Al4Ga4Mn4Y (I4/mmm, #139) by r2SCAN => ΔH_f -0.34 eV per atom
Zr2AsO2 (I4/mmm, #139) by r2SCAN => ΔH_f -2.65 eV per atom
Mo2Cs3O7Br (P63/mmc, #194) by r2SCAN => ΔH_f -2.23 eV per atom
Mo2MgO4 (Fd-3m, #227) by r²SCANh => ΔH_f -2.13 eV per atom
MnMgTe2 (I-42d, #122) by r2SCAN => ΔH_f -0.82 eV per atom
Zr2YN3 (I4/mmm, #139) by r2SCAN => ΔH_f -1.92 eV per atom
ottemannite Sn2S3 (Pnma, #62) by HSE06+D3 => ΔH_f -0.52 eV per atom; vs lab value: formation enthalpy -63 kcal/mol (298 K)
MoGe2 (Pnma, #62) by r2SCAN => ΔH_f -0.14 eV per atom
Zr4CuGe (P4/mcc) by r2SCAN => ΔH_f -0.43 eV per atom
Zn2Au2Ca3P4 (P-3m1, #164) by r2SCAN => ΔH_f -0.92 eV per atom
BiPbBa2O6 (C2/m, #12) by r2SCAN => ΔH_f -1.96 eV per atom
NaYIrO4 (Amm2) by r2SCAN => ΔH_f -2.15 eV per atom